Calculated properties

When the AsH3/AlN(10-10) adsorption system with a bare substrate (coverage 1.08 per nm², reacted: split into AsH2 (on Al) and H (on N), 1 As-H bond opened) is calculated with HSE06-D3//r2SCAN+rVV10 (remark: not checked against measurements; other products may be lower), the reactive adsorption energy from the gas (negative if exothermic) is -2.37 eV. When Zr in place of one Co atom 3.0 Å below the Co/Si-terminated CoSi(100) surface is calculated with RPBE on rescaled rev-vdW-DF2 geometries (remark: the same calculation in rev-vdW-DF2 missed its lab check on pure metals; the clean slab may be magnetic), the substitution energy (Zr taken from solid Zr, Co returned to ferromagnetic solid Co) is 1.68 eV. We ran r2SCAN+rVV10 on single Re atom on freestanding 1T-HfSe2 monolayer with one Se vacancy in the top Se layer (at the site where it settles coming from above, 47 atoms per repeat unit of the sheet) and found that its highest filled level relative to the vacuum (on the atom's side) is -5.59 eV and its lowest empty level relative to the vacuum (on the atom's side) is -4.91 eV. We ran r2SCAN on TaC (tantalum carbide) in Fm-3m, No. 225 (under [110] uniaxial tensile stress) (remark: past the first instability in r2SCAN) and found that its volume change (at 25% tensile strain) is 12.1 %, its volume change (at 27.5% tensile strain) is 13.5 %, its volume change (at 30% tensile strain) is 14.8 %, its volume change (at 32.5% tensile strain) is 16.5 %, its volume change (at 35% tensile strain) is 18.0 % and its volume change (at 37.5% tensile strain) is 19.5 %. When an adlayer of Cp on Al-terminated D023-ZrAl3(110) (2.45 nm² cell) is calculated with RPBE//rev-vdW-DF2 (remark: not checked against measurements), the mean formation energy per adsorbate (3.7 per nm², against CH4(g) and H2(g)) is 6.68 eV, the mean formation energy per adsorbate (4.1 per nm², against CH4(g) and H2(g)) is 6.83 eV, the mean formation energy per adsorbate (4.5 per nm², against CH4(g) and H2(g)) is 7.03 eV and the mean formation energy per adsorbate (4.9 per nm², against CH4(g) and H2(g)) is 7.29 eV. We ran r2SCAN-D4/SMD//B3LYP-D4 on Ti-O bond breaking by acid hydrolysis (H3O⁺, aqueous) in the TiF3-OTi(OH)3 cluster model of TiO2 (3 additional explicit water molecules, 1 M etchant, hydrolysis) (remark: this method missed its lab check; the change with temperature is unreliable; the metal has fewer neighbors than in many solids, so may react far more easily than its film; the metal may hold too few waters; ωB97M-V's barriers on metals are below measured ones; forms with a further bridge, which can be much lower, were left out) and found that its log10 of the Eyring rate per bond in s⁻¹ (80 °C, 1 mol/L of etchant) is 3.7 and its log10 of the Eyring rate per bond in s⁻¹ (160 °C, 1 mol/L of etchant) is 5.4. When the reaction MoO2Cl2* + H* → MoO2Cl* + HCl* on Si-terminated Mo3Si(110) precovered with 14.8 H per nm² (1.35 nm² cell) is calculated with harmonic transition-state theory on RPBE//rev-vdW-DF2 (remark: the layer rearranges into a higher form than its reference, and a lower one may exist; an adsorbed state may be short-lived; may be too fast, as any rise to the separated fragments isn't counted), the log10 of the forward rate constant in s⁻¹ (200 °C, per site at unit coverages) is 6.8, the log10 of the forward rate constant in s⁻¹ (300 °C, per site at unit coverages) is 8.1 and the log10 of the forward rate constant in s⁻¹ (400 °C, per site at unit coverages) is 9.0. We ran LDA on monoclinic (P21/c) ZrO2 with Y on 6.25% of the cation sites and V on 6.25% of the cation sites (stress-free, one quasi-random Zr28Y2V2O64 cell) (remark: not checked against measurements) and found that its energy relative to the polar Pca21 phase is -29.1 meV per formula unit. When a Ga atom (bonded to 4 O; 3.43 Å from the defect) at an O vacancy holding one H (charge +1; as H on metal; the missing O was bonded to 2 In and 2 Ga; nearest metals Ga at 1.9 Å, Ga at 2.4 Å, In at 2.4 Å, In at 2.8 Å and In at 3.4 Å) in amorphous 2:3:1 indium-gallium-zinc oxide is calculated with r2SCAN (remark: not checked against measurements; a learned potential made the glass; without the cell's charged background, about 0.2 eV higher per unit of positive charge; with the core hole its sign may differ), the initial-state Ga 1s binding-energy shift (relative to its element's mean in the defect-free film) is 0.25 eV and the initial-state Ga 1s binding-energy shift (relative to the same atom without the defect) is 0.00 eV. We ran HSE06 on r2SCAN geometries on a Ga atom (with a share of the trapped electrons; neighbours O at 1.89, 1.90 and 1.97 Å; nearest metal Ga at 2.43 Å; 1.75 Å from the defect) at an O vacancy holding one H (charge -1; as H on metal; the missing O was bonded to 3 Ga; nearest metals Ga at 1.2 Å, Ga at 1.8 Å, Ga at 2.8 Å, Ga at 2.9 Å and Zn at 3.5 Å) in amorphous Ga-Zn oxide (Ga:Zn = 2:1) (remark: such values missed their lab check; a learned potential made the glass; metals trap two of the electrons) and found that its quadrupole coupling C_Q of ⁷¹Ga is -26.8 MHz and its field-gradient asymmetry η is 0.73. When a bilayer of SnSSe (Se-Sn-S from the bottom) on SnSSe (S-Sn-Se from the bottom) in AbC AbC stacking (atomic planes listed from the bottom, A/B/C for anions and a/b/c for cations) is calculated with r2SCAN+rVV10 (remark: not checked against measurements), the valence band maximum relative to the vacuum above (at 0.12 of the way from Γ to M) is -6.634 eV, the share of the valence band maximum on layer 1 from the bottom is 50 %, the share of the valence band maximum on layer 2 from the bottom is 50 %, the conduction band minimum relative to the vacuum above (at M) is -5.415 eV, the share of the conduction band minimum on layer 1 from the bottom is 50 % and the share of the conduction band minimum on layer 2 from the bottom is 50 %. When a surface N atom (bonded to 5 Ta, and to Mo of the adsorbate; 0.6 Å below the adsorbate-free surface's top heavy atom) beside intact adsorbed MoCl5 on bare cubic TaN(100), distorted (coverage 0.65 per nm²) is calculated with PBEsol ΔSCF on r2SCAN+rVV10 geometries (remark: its lab check passed, but had no case like this; the thin slab distorts; the surface is metastable, as it has a lower form; may be in another magnetic state; the slab is probably too thin, so it may be 0.4 eV off), the core-level N 1s binding energy (from the Fermi level, calibrated to one measured line) is 398.22 eV and the core-level N 1s binding-energy shift (relative to the substrate's own line) is -0.42 eV. When the aqueous conversion of [Ge(C6H4O2)2(OH)(H2O)]⁻ (octahedral, singlet, ligand bound by 4 phenolic O) to [Ge(C6H4O2)2(OH)]⁻ (trigonal bipyramidal, singlet, ligand bound by 4 phenolic O) (balanced by liquid water; ligand, in any protonation state: catecholate) is calculated with ωB97M-V/SMD//B3LYP-D4 with 12 explicit outer waters and a learned potential's vibrations (remark: not checked against measurements; unsure by about 10 kJ/mol), the standard Gibbs energy change at 25 °C is 5.0 kJ/mol. When H3PO4-promoted Si–N hydrolysis of the silicon nitride model cluster Si(NH2)3-NHSiH3 in water (3 additional explicit water molecules, 1 M etchant, associative mechanism) is calculated with PBE0-D3(BJ)/SMD//B3LYP-D4 (remark: this method missed its lab check; in ωB97M-V/SMD it lies below a neighboring minimum, so is no barrier from that side), the Gibbs energy of the third transition state relative to the separated reactants (H transfer, 25 °C) is -53.9 kJ/mol. We ran harmonic transition-state theory on r2SCAN+rVV10//rev-vdW-DF2 on the loss of one O atom from adsorbed HCHO to the Ru(0001) surface, leaving CH2* and O*, at a CH3 precoverage of 5.9 per nm² (slab area 1.02 × 10⁻¹⁴ cm² per cell) (remark: the same calculation in rev-vdW-DF2 missed its lab check on clean surfaces' barriers) and found that its log10 of the forward rate constant in s⁻¹ (200 °C) is 3.6, its log10 of the forward rate constant in s⁻¹ (300 °C) is 5.3, its log10 of the forward rate constant in s⁻¹ (400 °C) is 6.6 and its log10 of the backward rate constant in s⁻¹ (300 °C, per site at unit coverages) is -4.4. We ran PBE0-D3(BJ) on r2SCAN+rVV10 geometries on the reaction Si-O + CH3OH → Si-OCH3 + H-O of one molecule with one Si-O bond in porous organosilicate glass (SiCOH) with two methyl groups to three Si (modelled as Si27C18O45H54) (at one 1.61 Å bond picked as typical, with the attacked Si bonded to 4 O, and the leaving O to 2 Si at an angle of 143° to the bond) (remark: the glass is a bond-switching model; the highest of 2 saddles) and found that its calculated gap of the cell at Γ (at the transition state) is 7.04 eV. We ran HSE06 on an O vacancy with added H near the interface of Al-doped HfO2/SiO2 on Si(001) (0.5 Å into the amorphous SiO2 from interface 2, the first interface of SiO2 with HfO2) (remark: one site in one model; includes a wider rearrangement of the stack; not checked against measurements) and found that its binding energy (positive if bound) relative to interstitial H 2.4 Å into the amorphous SiO2 (Fermi level at the VBM of Si) is 0.30 eV and its binding energy (positive if bound) relative to interstitial H 2.4 Å into the amorphous SiO2 (Fermi level at mid-gap of Si) is -0.50 eV. When an ordered monolayer of the carboxylic acid C13H26O2 (R-COOH → RCOO* + ½ H2, R = dodecyl) on bare Re(0001) surface (grafting density 4.36 molecules/nm², 2 per simulation cell) is calculated with optB88-vdW on rev-vdW-DF2 geometries (remark: this kind of calculation missed its lab check; such changes were mostly too negative; noisy by about 0.05 eV), the change in work function on coating is -1.67 eV. When a Sr substitutional on Zr (Sr_Zr) in m-zirconia (charge -1, spin 1/2, about C1 symmetry, nucleus: Zr with 7 O at 2.05 to 2.25 Å, 3.14 Å from the atom with the most spin) is calculated with r2SCAN on HSE06 geometries (remark: this charge is never the stable one; the isotropic part lacks core polarization; in a test radical the isotropic part was over 25% off the all-electron value), the axial ⁹¹Zr hyperfine coupling b (A∥ = a + 2b) is 0.19 MHz. We ran rev-vdW-DF2 on the transition state for diffusion of O into the Si/Ti-terminated TiSi(210) surface (axes b < c < a, the most weakly bound atom of an adsorbed layer of 10.3 O atoms/nm² (10 per cell), with the others left on the surface, between its most stable site on the surface and that up to 2.15 Å deep) and found that its vibrational frequency of O in the fixed host (lower of two modes across the path) is 301 cm⁻¹ and its vibrational frequency of O in the fixed host (higher of two modes across the path) is 591 cm⁻¹. When an unsupported 6-cation-layer (111) slab cleaved from ferroelectric o-ZrO2 (Pca21) (polar axis c, with 1 × (OH⁻ added on the positive face and H⁺ added on the negative face), doped with 1 Al for Zr and 1 interstitial H per 46 Å² cell, dopants in the outermost cation layer at the polarization's positive face) is calculated with one-shot HSE06 on r2SCAN+rVV10 orbitals and geometries (remark: not checked against measurements; sensitive to the arrangement of H; the k-mesh can miss a band edge), the ionisation energy (polarization's positive face) is 7.77 eV, the ionisation energy (polarization's negative face) is 7.05 eV, the electron affinity (polarization's positive face) is 2.28 eV, the electron affinity (polarization's negative face) is 1.57 eV and the calculated band gap (counting any surface states) is 5.48 eV. When the reaction 5 Ti(CH3CH(CH3)O)4(g) + 3 SiH3CH3(g) → Ti5Si3(s) + 20 CH3C(CH3)O(g) + 3/2 C2H4(g) + 16 H2(g) is calculated with ωB97M(2) with measured sublimation enthalpies and rev-vdW-DF2's formation energy of the solid (remark: the same calculation in ωB97M-V missed its lab check), the reaction enthalpy at 298 K is 28.14 eV. We ran TASK on r2SCAN geometries on Cl_O-doped rutile-type GeO2 (P42/mnm) at 2.08% O-site occupancy (1.5×10^21 cm^-3) (neutral dopants in a periodic supercell, undoped r2SCAN lattice parameters, without SOC) (remark: the same calculation in HSE06 missed its lab check) and found that its optical effective mass along c (undoped host with as many electrons in rigid bands) is 0.444 m_e and its optical effective mass perpendicular to c (undoped host with as many electrons in rigid bands) is 0.533 m_e. When the reaction HI* → H* + I* on Mo(110) precovered with 6.2 Br per nm² (1.12 nm² cell) is calculated with r2SCAN+rVV10//rev-vdW-DF2 (remark: the same calculation in rev-vdW-DF2 missed its lab check on clean surfaces' barriers; the saddle is mainly another motion than the bond's breaking), the activation barrier from the adsorbed reactant is 0.12 eV and the reverse activation barrier from the separately adsorbed products is 2.55 eV. When Sn on In's site next to Zn on In's site in bixbyite In2O3 in Ia-3 (charge +1, spin 1/2, on the In site with 6 O at a mean 2.19 Å and the In site with 6 O at a mean 2.19 Å, about C1 symmetry, nucleus: In with 6 O at 2.12 to 2.29 Å, 4.79 Å from the atom with the most spin) is calculated with r2SCAN on HSE06 geometries (remark: a lower, rearranged state exists; the isotropic part lacks core polarization), the isotropic ¹¹⁵In hyperfine coupling a is -64.7 MHz and the axial ¹¹⁵In hyperfine coupling b (A∥ = a + 2b) is 2.07 MHz. When the decomposition of adsorbed Rh(CH2CHCH2)(CO)2 to adsorbed Rh(CO)2 and CH2CHCH2 over the rhodium (211) surface with 1.9 preadsorbed CH2CHCH2 per square nanometer (slab area 1.07 × 10⁻¹⁴ cm² per cell) is calculated with optB88-vdW//rev-vdW-DF2 (remark: the same calculation in rev-vdW-DF2 missed its lab check on clean surfaces' barriers; the layer rearranges into a higher form than its reference, and a lower one may exist), the activation barrier from the adsorbed reactant is 0.09 eV and the energy of the transition state relative to the gas-phase reactant is -3.42 eV. When O2 adsorbed on H-terminated Ge(110), with one H on each top Ge atom (coverage 0.74 per nm², reacted: split into OH (with H from the surface, on Ge) and O (on Ge), 1 O-O bond opened) is calculated with rev-vdW-DF2//r2SCAN+rVV10 (remark: not checked against measurements; other products may be lower), the reactive adsorption energy from the gas (negative if exothermic) is -3.18 eV. When the recoil ejection of Cl from the surface of amorphous HfO2 initially with 6.7 OH per nm², after 5.0 per nm² of the OH were replaced with Cl (one trajectory with 7.69 eV imparted along the outward normal to Cl lying 2.01 Å below the uppermost atom and held to the surface by 3 Cl-Hf bonds, 1.19 nm² surface cell at 0 K) is calculated with r2SCAN molecular dynamics (remark: the fragment may still share charge with the slab where its flight was stopped; a learned potential made the glass), the rise of the Cl (at 75.82 fs) is 3.53 Å, the rise of the Cl (at 90.82 fs) is 4.03 Å and the rise of the Cl (at 105.82 fs) is 4.50 Å. When the etch step F2(g) → 2 F (together on 1 S) (F2 breaking its F-F bond) on monolayer WS2 (simulation box with 1.39 nm² in-plane area) is calculated with HSE06-D3(BJ)//r2SCAN+rVV10 (remark: not checked against measurements), the reaction energy (from the separated reactants to the product) is -1.52 eV. When a Si atom (bonded to 1 F at 1.61 Å, 2 Si at 2.34 to 2.35 Å and 1 Ge at 2.35 Å; bonded to the added F; 0.9 Å into the Si0.75Ge0.25 from the interface) at a Si dangling bond (backed by two Si and one Ge) with added F (charge 0; 0.3 Å into the Si0.75Ge0.25 from the interface) in a stack of SiO2 on Si0.75Ge0.25(110) strained to Si is calculated with HSE06 ΔSCF (remark: atoms' shifts narrowly missed their lab check; one small model of the interface; the frozen core made Si's shifts 12% too large in test molecules), the core-level Si 2p binding-energy shift (relative to the mean line inside the Si0.75Ge0.25 without the defect) is 0.79 eV. When the gas-phase abstraction Ni(Me-amd)2 + OH → Ni(CH3NC(CH3)NCH2)(Me-amd) + H2O (Me-amd: N,N'-dimethylacetamidinate) is calculated with ωB97X-D3(BJ) (remark: spin-contaminated), the reaction entropy at 298 K and 1 bar is 19.9 J/(mol K) and the zero-point contribution to the reaction enthalpy is -0.7 kJ/mol. We ran PBE0-D3(BJ) on r2SCAN+rVV10 geometries on the reaction Si-C + HCl → Si-Cl + H-C of one molecule with one Si-C bond in hydrogenated amorphous silicon-carbon alloy (a-SiC:H) with 42 at.% H (model composition Si40C44H60) (for one 1.89 Å Si–C bond giving a low product, where the attacked Si has 4 C nearest neighbours and the leaving C has 1 H and 3 Si at 84°, 113° and 116° to the bond) (remark: the glass is a bond-switching model) and found that its calculated gap of the cell at Γ (before the molecule comes) is 4.57 eV, its calculated gap of the cell at Γ (with the molecule beside it, before it reacts) is 4.55 eV, its calculated gap of the cell at Γ (at the transition state) is 4.52 eV and its calculated gap of the cell at Γ (in the product) is 4.63 eV.